DFT results

1. NiRu2CoSi4 (Pm): PBEsol DOS within ~0.2 eV of EF 0.360 states/eV per atom, spin polarization near EF -1.49 %, largest local spin magnetic moment μ_spin 0.175 Bohr magnetons